First-principles data

[r2SCAN+rVV10] free-standing (001) slab of antipolar orthorhombic (Pbca) Hf0.5Zr0.5O2 with 6 cation layers, indexed on a 10.0 × 5.2 × 5.1 Å cell, Hf and Zr in alternate planes, bare, doped with 1 Ti for Hf per 53 Å² cell, dopants in the outermost cation layer (remark: not checked against measurements): energy to dissolve rutile TiO2 in the host and precipitate monoclinic HfO2 = -0.608 eV per Ti, dopant-induced shift in the vacuum-level step ΔE_vac (dopant side minus far side) = 0.09 eV
[LDA on r2SCAN+rVV10 geometries] isolated slab with 6 metal-atom layers built from bulk P42/nmc HfO2 in the (101) orientation, indexed on a 3.6 × 3.6 × 5.2 Å cell, with 2 H2O taken up on each face, doped with 1 Ti for Hf per 45 Å² cell, dopants in the outermost cation layer at the face with the lower vacuum level before doping (remark: not checked against measurements; includes the doped film's leaving its phase): energy to dissolve rutile TiO2 in the host and precipitate monoclinic HfO2 = -0.104 eV per Ti